DFT results

formula & case & theory & remark & ΔH$_{subl}$ at T = 298 K [kJ mol⁻¹] \\
\hline
solid Au(C9H18N2)(hmds) (C9H18N2 has SMILES CC(C)N1[C-]=[N+](C(C)C)CC1) & C2/c molecular crystal with 2 formula units in the primitive unit cell & rev-vdW-DF2 & this method missed its lab check on differences between like compounds; this functional's sublimation energies depend on the pseudopotentials & 144.6 \\
solid Pd(C9H5F5NO)2 (C9H5F5NO has SMILES [O-]C(=Cc1ccccn1)C(F)(F)C(F)(F)F) & molecular crystal, space group P21/c, 2 formula units per primitive cell & rev-vdW-DF2 & this method missed its lab check on differences between like compounds; this functional's sublimation energies depend on the pseudopotentials & 151.9 \\